| Formula | Space group | Functional | Result |
|---|---|---|---|
| Na<sub>2</sub>AgCl<sub>3</sub> | Immm | SevenNet-l3i5+D3(BJ) (machine-learned potential) | volume 21.5 Å³ per atom |
| Mo2GaC | P-6m2 | PBEsol | resistivity at 300 K 25.2 μΩ cm |